{"compound": "Ca2MgCo2", "space_group": "Immm", "method": "PBEsol+DMFT", "largest lasting moment of a d shell in the paramagnet [μB]": 0.655, "largest instantaneous moment of a d shell [μB]": 1.413, "mass enhancement of the quasiparticles": 2.150}
{"compound": "intermetallic RhLi2Ga", "space_group": "P4/mmm", "method": "PBEsol+DMFT", "largest lasting moment of a d shell in the paramagnet [μB]": 0.051, "largest instantaneous moment of a d shell [μB]": 1.081, "mass enhancement of the quasiparticles": 1.068}
{"compound": "Zr2RuIn", "space_group": "P4/mmm", "method": "PBEsol+DMFT", "largest lasting moment of a d shell in the paramagnet [μB]": 0.080, "largest instantaneous moment of a d shell [μB]": 1.488, "mass enhancement of the quasiparticles": 1.027}
{"compound": "iron tetranitride", "space_group": "P-1", "method": "PBEsol+DMFT", "largest lasting moment of a d shell in the paramagnet [μB]": 0.267, "largest instantaneous moment of a d shell [μB]": 1.333, "mass enhancement of the quasiparticles": 1.445}
{"compound": "intermetallic Ca2Rh3Zn", "space_group": "R-3m", "method": "PBEsol+DMFT", "largest lasting moment of a d shell in the paramagnet [μB]": 0.109, "largest instantaneous moment of a d shell [μB]": 1.086, "mass enhancement of the quasiparticles": 1.210}
{"compound": "half-Heusler MnCoTe", "system": "+3% strain along the [111] axis, no transverse cell relaxation", "method": "PBEsol+DMFT", "largest lasting moment of a d shell in the paramagnet [μB]": 3.750, "largest instantaneous moment of a d shell [μB]": 3.859}
{"compound": "CaNi4O8 (calcium nickel oxide)", "space_group": "R-3m", "system": "-1.5% strain along the [0001] axis, no transverse cell relaxation", "method": "PBEsol+DMFT", "largest lasting moment of a d shell in the paramagnet [μB]": 1.766, "largest instantaneous moment of a d shell [μB]": 1.835}
{"compound": "CaMn2P2 (calcium manganese phosphide)", "space_group": "P2_1/m", "method": "PBEsol+DMFT", "largest lasting moment of a d shell in the paramagnet [μB]": 1.470, "largest instantaneous moment of a d shell [μB]": 2.406, "mass enhancement of the quasiparticles": 2.692}
{"compound": "gallium orthoniobate", "space_group": "I-4", "system": "in the GaVO4 lattice", "method": "PBEsol+DMFT", "largest lasting moment of a d shell in the paramagnet [μB]": 0.042, "largest instantaneous moment of a d shell [μB]": 1.387}
{"compound": "intermetallic TiMnAl2", "space_group": "P4/mmm", "method": "PBEsol+DMFT", "largest lasting moment of a d shell in the paramagnet [μB]": 2.363, "largest instantaneous moment of a d shell [μB]": 2.823}
{"compound": "AgZnVO4 (silver zinc vanadium oxide)", "space_group": "I-4", "method": "PBEsol+DMFT", "largest lasting moment of a d shell in the paramagnet [μB]": 0.000, "largest instantaneous moment of a d shell [μB]": 1.492}
{"compound": "ZrTi3S8 (zirconium titanium sulfide)", "space_group": "R-3m", "method": "PBEsol+DMFT", "largest lasting moment of a d shell in the paramagnet [μB]": 0.036, "largest instantaneous moment of a d shell [μB]": 1.432}
{"compound": "Ta2V2Si4Sb3P", "space_group": "I4mm", "method": "PBEsol+DMFT", "largest lasting moment of a d shell in the paramagnet [μB]": 0.135, "largest instantaneous moment of a d shell [μB]": 1.825, "mass enhancement of the quasiparticles": 1.133}
{"compound": "TiPt4Al3", "space_group": "P4/mmm", "method": "PBEsol+DMFT", "largest lasting moment of a d shell in the paramagnet [μB]": 0.157, "largest instantaneous moment of a d shell [μB]": 1.546, "mass enhancement of the quasiparticles": 1.077}
{"compound": "CaCo2O6 (calcium cobalt oxide)", "space_group": "P-31m", "system": "+1.5% uniaxial deformation along [11-20]", "method": "PBEsol+DMFT", "largest lasting moment of a d shell in the paramagnet [μB]": 1.399, "largest instantaneous moment of a d shell [μB]": 1.998, "mass enhancement of the quasiparticles": 2.837}
{"compound": "intermetallic RuCoNiAl3", "space_group": "P4mm", "method": "PBEsol+DMFT", "largest lasting moment of a d shell in the paramagnet [μB]": 0.158, "largest instantaneous moment of a d shell [μB]": 1.351, "mass enhancement of the quasiparticles": 1.240}
{"compound": "ZrMoN2 (zirconium molybdenum nitride)", "space_group": "Pmmn", "method": "PBEsol+DMFT", "largest lasting moment of a d shell in the paramagnet [μB]": 0.322, "largest instantaneous moment of a d shell [μB]": 1.698, "mass enhancement of the quasiparticles": 1.276}
{"compound": "Ba2Sr4Ni2SO7", "space_group": "P-1", "method": "PBEsol+DMFT", "largest lasting moment of a d shell in the paramagnet [μB]": 1.873, "largest instantaneous moment of a d shell [μB]": 1.915}
{"compound": "Mn3PtAs (manganese platinum arsenide)", "space_group": "P-4m2", "method": "PBEsol+DMFT", "largest lasting moment of a d shell in the paramagnet [μB]": 3.604, "largest instantaneous moment of a d shell [μB]": 3.759}
{"compound": "CdI2-type nickel(IV) oxide", "method": "PBEsol+DMFT", "largest lasting moment of a d shell in the paramagnet [μB]": 0.043, "largest instantaneous moment of a d shell [μB]": 1.192}
{"compound": "MgVI4", "space_group": "P2/m", "method": "PBEsol+DMFT", "largest lasting moment of a d shell in the paramagnet [μB]": 3.020, "largest instantaneous moment of a d shell [μB]": 3.110}
{"compound": "HfNiP (hafnium nickel phosphide)", "space_group": "P-6m2", "system": "+1.2% biaxial strain parallel to (0001)", "method": "PBEsol+DMFT", "largest lasting moment of a d shell in the paramagnet [μB]": 0.042, "largest instantaneous moment of a d shell [μB]": 0.987, "mass enhancement of the quasiparticles": 1.076}
{"compound": "iron monoboride", "space_group": "P-6m2", "system": "+1.5% biaxial strain parallel to (11-20)", "method": "PBEsol+DMFT", "largest lasting moment of a d shell in the paramagnet [μB]": 0.189, "largest instantaneous moment of a d shell [μB]": 1.649, "mass enhancement of the quasiparticles": 1.409}
{"compound": "TaMoSe2Te2", "space_group": "P3m1", "system": "-1.6% biaxial strain in the (0001) plane", "method": "PBEsol+DMFT", "largest lasting moment of a d shell in the paramagnet [μB]": 0.049, "largest instantaneous moment of a d shell [μB]": 1.778, "mass enhancement of the quasiparticles": 1.002}